DFT results

Formula; Space group; System; Method; Remark; Result
Au3Cu; Pm-3m; Hf substituting for Cu, 1 in 8; r²SCAN; -; electronic DOS in a window of about ±0.4 eV centered on the Fermi energy 0.350 states/eV per atom
Ti4Ag3Au3; Cmmm, no. 65; -; r²SCAN; -; "electronic DOS in a window of about ±0.4 eV centered on the Fermi energy 0.662 states/eV per atom; spin polarization around the Fermi energy 25.42 %; highest spin moment of any atom 0.742 Bohr magnetons"
HfVS2Se2; -; neutral Hf monovacancy in a sheet, calculated in a cell of 36 atoms; PBEsol; -; "electronic DOS in a window of about ±0.4 eV centered on the Fermi energy 0.426 states/eV per atom; spin polarization around the Fermi energy 31.82 %; M_tot per cell 3.157 Bohr magnetons; highest spin moment of any atom 0.682 Bohr magnetons"
anti-ThCr2Si2-type La2BiO2; -; -; HSE06; -; electronic DOS in a window of about ±0.4 eV centered on the Fermi energy 0.146 states/eV per atom
Pd2AuSi4; R-3m, no. 166; neutral Si antisite on the Au site, calculated in a cell of 28 atoms; WC; -; electronic DOS in a window of about ±0.4 eV centered on the Fermi energy 0.319 states/eV per atom
TiTaAl4; I-4m2, no. 119; -; HSE06; -; electronic DOS in a window of about ±0.4 eV centered on the Fermi energy 0.383 states/eV per atom
NiCu5In2; P4/mmm, no. 123; neutral In monovacancy (next to 12 Cu), calculated in a cell of 32 atoms; HSE06; -; electronic DOS in a window of about ±0.4 eV centered on the Fermi energy 0.288 states/eV per atom
orthorhombic PtSi; Pnma, no. 62; Zr atom occupying a Pt lattice site, 1-in-16 replacement; r²SCAN; -; electronic DOS in a window of about ±0.4 eV centered on the Fermi energy 0.281 states/eV per atom
La2Lu2Te2SeS; P2/m, no. 10; -; PBEsol; -; "electronic DOS in a window of about ±0.4 eV centered on the Fermi energy 0.464 states/eV per atom; G_Hill 30.74 GPa; Hill-averaged Young's modulus 80.86 GPa; highest Γ-point phonon frequency of the simulation cell 319.7 cm^-1; alloy formation enthalpy from the P2/m parent compounds La4Te2SeS and Lu4Te2SeS 67.59 meV/atom; Poisson's ratio (Voigt–Reuss–Hill average) 0.315"
Ti2Co3Al3; P4mm, no. 99; -; WC; -; electronic DOS in a window of about ±0.4 eV centered on the Fermi energy 0.642 states/eV per atom
CrFe4Ir; F-43m; -; PBEsol; doubtful; "electronic DOS in a window of about ±0.4 eV centered on the Fermi energy 0.918 states/eV per atom; spin polarization around the Fermi energy 7.78 %; highest spin moment of any atom 1.997 Bohr magnetons"
Ag7Cu2; P-3m1, no. 164; Pb atom occupying an Ag lattice site (site 2 of 4), 1-in-28 replacement; r²SCAN+SOC; -; electronic DOS in a window of about ±0.4 eV centered on the Fermi energy 0.280 states/eV per atom